Relaxed structures from a DFT study of the gas-phase protolysis Ru(Me-amd)2(CO)2 + HCl → Ru(Me-amd)Cl(CO)2 + HMe-amd; HMe-amd: N,N'-dimethylacetamidine, Me-amd: N,N'-dimethylacetamidinate

They can include metastable forms and fragments. Learned potentials proposed many of the starting structures.

The products' complex (10 C, 1 Cl, 19 H, 4 N, 2 O and 1 Ru atoms, singlet), relaxed in ωB97X-D3(BJ):
37
pbc="F F F"
Ru 1.635 -0.673 -0.116
C 0.296 -2.404 2.315
H 0.049 -3.265 1.672
H 1.215 -2.665 2.873
H -0.522 -2.293 3.047
N 0.468 -1.225 1.512
C 0.21 0.022 1.894
C -0.57 0.395 3.126
H -1.455 -0.249 3.239
H -0.9 1.441 3.081
H 0.054 0.269 4.025
N 0.754 0.871 1.047
C 0.678 2.307 1.111
H 1.403 2.725 0.398
H -0.321 2.69 0.828
H 0.93 2.704 2.111
C -1.015 -1.981 -1.013
H -1.792 -1.89 -0.235
H -1.497 -2.303 -1.952
H -0.339 -2.783 -0.699
N -0.257 -0.745 -1.175
C -0.865 0.266 -1.725
C -2.309 0.185 -2.155
H -2.711 1.162 -2.442
H -2.407 -0.493 -3.016
H -2.929 -0.223 -1.344
N -0.211 1.424 -1.919
C -0.717 2.588 -2.617
H -1.04 2.364 -3.648
H -1.552 3.066 -2.079
H 0.102 3.318 -2.676
C 3.195 -0.58 0.913
O 4.139 -0.505 1.551
C 2.192 -2.271 -0.923
O 2.522 -3.254 -1.408
Cl 2.767 0.637 -1.806
H 0.8 1.369 -1.795

An intermediate (10 C, 1 Cl, 19 H, 4 N, 2 O and 1 Ru atoms, singlet), relaxed in ωB97X-D3(BJ):
37
pbc="F F F"
Ru 0.956 -0.089 -0.47
C -0.497 1.747 1.864
H 0.23 2.573 1.867
H -1.293 2.003 1.15
H -0.929 1.636 2.869
N 0.157 0.548 1.397
C 0.273 -0.564 2.007
C -0.182 -0.982 3.362
H 0.685 -1.259 3.98
H -0.8 -1.887 3.224
H -0.752 -0.198 3.875
N 0.878 -1.518 1.114
C 2.057 -2.221 1.648
H 1.768 -2.901 2.463
H 2.487 -2.823 0.837
H 2.812 -1.501 1.998
C -2.224 -1.042 -1.07
H -2.029 -1.88 -0.385
H -3.117 -0.505 -0.703
H -2.457 -1.466 -2.063
N -1.06 -0.179 -1.112
C -0.961 0.94 -1.799
C -2.031 1.527 -2.676
H -1.788 1.345 -3.735
H -3.007 1.072 -2.464
H -2.104 2.614 -2.53
N 0.249 1.475 -1.624
C 0.828 2.503 -2.447
H 1.61 3.035 -1.883
H 1.3 2.094 -3.362
H 0.079 3.25 -2.76
C 2.706 0.473 -0.089
O 3.762 0.871 0.108
C 1.53 -1.073 -1.957
O 1.862 -1.691 -2.859
Cl -1.123 -3.635 1.246
H 0.126 -2.293 0.976
